Calculated properties

Within MS1, PbCoIrO6 [P-31m] is found to have a magnetic moment per atom of 0.05 μB/atom. MoFr2OCl5(100) surface [I4mm] (7.3 Å slab) was studied in r²SCAN, where its specific surface energy equals 0.11 J/m². Within HSE06, the (100) surface of Cs2PtHgBr6 [I4/mmm] (15.6 Å film) is found to have a CBM depth below vacuum of 4.37 eV. Within r²SCAN, Cu3Ni2Y2(100) surface [C2/m] (4.4 Å slab) is found to have a workfunction of 2.99 eV.